{"formula": "Ba5Co5O13Cl", "sg": "C2/m, #12", "xc": "r²SCAN+U", "field gradient Vzz (Cl) [×10²¹ V/m²]": -0.51, "field gradient's asymmetry (Cl)": 0.50, "quadrupole coupling size (Cl) [MHz]": 1.00, "highest NQR line (Cl) [MHz]": 0.523}
{"formula": "RbCdInI4", "sg": "P2_1/m, #11", "xc": "r²SCAN+rVV10", "mean Bader charge (Rb) [e]": 0.83, "mean Bader charge (Cd) [e]": 0.78, "mean Bader charge (In) [e]": 0.68, "mean Bader charge (I) [e]": -0.57}
{"formula": "Ca2YPt", "sg": "P4mm, #99", "xc": "DFT-r2SCAN", "states at the Fermi level per eV per atom of its element (Ca 3d)": 0.45, "states at the Fermi level per eV per atom of its element (Y 4d)": 0.74, "states at the Fermi level per eV per atom of its element (Pt 5d)": 0.15}
{"formula": "ZnTiO3", "sg": "P-1, #2", "xc": "DFT-r2SCAN", "mean Bader charge (Zn) [e]": 1.38, "mean Bader charge (Ti) [e]": 2.27, "mean Bader charge (O) [e]": -1.22}
{"formula": "Ca3Ni4In2", "sg": "C2/m, #12", "xc": "DFT-r2SCAN", "reflectance (450 nm) [%]": 52, "reflectance (550 nm) [%]": 52, "reflectance (633 nm) [%]": 56, "reflectance (650 nm) [%]": 56}
{"formula": "orthorhombic BiF3", "xc": "DFT-r2SCAN", "electron mass (along c) [m_e]": 1.5, "electron mass (along a) [m_e]": 1.7, "electron mass (along b) [m_e]": 2.5}
{"formula": "HfZrRhCu", "sg": "Amm2, #38", "xc": "DFT-r2SCAN", "volume [Å³ per atom]": 18}
{"formula": "Cu4OF5", "sg": "P2/c, #13", "xc": "r²SCAN+U", "energy above hull [meV/atom]": 81, "density [g/cm³]": 5.26}
{"formula": "ordered ScSe0.2S0.8", "sg": "Immm, #71", "xc": "DFT-r2SCAN", "interband ε2 (3 eV)": 0.55, "interband ε2 (5 eV)": 5.1}
{"formula": "SnI2O6F2", "sg": "P2_1, #4", "xc": "r²SCAN+rVV10", "gap slope with pressure [meV/GPa]": 20.8, "computed gap slope with log volume [eV]": -0.84, "computed least direct gap slope with log volume [eV]": -0.64, "hydrostatic bulk modulus [GPa]": 40.3}
{"formula": "Sr2CaLaTe4", "sg": "P2/m, #10", "xc": "r²SCAN+rVV10", "elastic constant (C46) [GPa]": 15.2}
{"formula": "Ag2CoCl4", "sg": "I-42m, #121", "xc": "r²SCAN+U+rVV10", "computed band gap [eV]": 2.5}